According to r2SCAN, ZnCu2SiSe2S2 (C2) has an electronic contribution to the dielectric constant of 7.52.

At the r2SCAN+U level, Bi2NiO6 (P42/mnm) shows a theoretical electronic band gap of 0.11 eV.

At the Boltzmann equation in r2SCAN+rVV10, with Mg's mass set to 9 level, chalcopyrite MgSiAs2 (I-42d) (temperature: 300, mass of: Mg, mass: 9.0) shows a coherence fraction κC/(κP + κC) at 300 K from r2SCAN BTE calculations with one element's mass modified of 0.85 %, a Γ_4ph/Γ_total of heat-carrying phonons at 300 K (r2SCAN, BTE, mass of one element changed) of 10.3 %, a mean free path Λ50 at which the normalized cumulative κ_lat reaches 0.5 (r²SCAN BTE, one element's mass modified, T = 300 K) of 143.0 nm, a lattice thermal conductivity along the a axis at 300 K from the Boltzmann transport equation in r2SCAN with the atomic mass of one element changed of 22.70 W/mK, a b-direction κph at 300 K from the Peierls–Boltzmann equation at the r²SCAN level, with one element assigned a different atomic mass of 22.70 W/mK and a lattice thermal conductivity along the c axis at 300 K (BTE, r2SCAN, one element's mass modified) of 24.29 W/mK.

At the r2SCAN+rVV10 level, HgMgGe2P4 (I-4) shows a magnetization M of 0.00 μB per atom.

According to r2SCAN+rVV10, MgHg2CdSe4 (I-42m) has a G of 14 GPa and a modulus of elasticity of 38 GPa.

According to r2SCAN, with independent particles, Pt3Fe13 (Pm-3m) has an imaginary part of the film's refractive index at 248 nm of 2.16 and a refractive index n of the film at 248 nm of 1.37.

According to r2SCAN, the CaGe6N8 (100) surface (Imm2) has a surface energy σ of 1.73 J m⁻².

At the r2SCAN+rVV10 level, CaBi2O7B2 (P63/m) shows a bulk modulus B0 of 88 GPa.